Simulation summary

formula	symmetry	case	functional	remark	result
LaCoPoO₆	P312	-	PET-MAD-S 1.6 (machine-learned potential)	-	elastic modulus C44 54.28 GPa; Poisson's ratio (Hill) 0.329; polycrystalline longitudinal elastic wave velocity vl 5.514 km s⁻¹; aggregate shear-wave velocity VS 2.786 km s⁻¹; Debye temperature ΘD from the average sound velocity 389.5 K
TiHfCAs	P6₃mc	constrained to the TiNbCAs lattice	r²SCAN-L	-	near-Fermi-level density of states (DOS, window half-width ≈ 0.2 eV) 0.583 states/eV per atom
InGa₂Bi₃	I-4m2	-	PBEsol	-	formation energy from the elements 0.06 eV per atom
NiAuTe	F-43m	on the lattice of NiCuTe	r2SCAN	without LO-TO splitting	maximum zone-center phonon frequency (no LO-TO splitting) 242 1/cm
Na2HgSnCl6	R3	-	r2SCAN	-	volume per atom 26.6 Å3/atom
LuClI₂	P2₁/m	-	r²SCAN+D3(BJ)	-	ω_max(Γ) of the simulation cell 235.1 1/cm
PtNi₂Ga₃	P4/mmm	-	PET-OMat-S (machine-learned potential)	-	K0 151 GPa
LuNaSSe	R-3m	-	PBEsol	-	elastic modulus C13 36.96 GPa; elastic modulus C33 66.83 GPa; elastic modulus C44 29.22 GPa; Poisson's ratio (Hill) 0.397; polycrystalline longitudinal elastic wave velocity vl 3.438 km s⁻¹; aggregate shear-wave velocity VS 1.419 km s⁻¹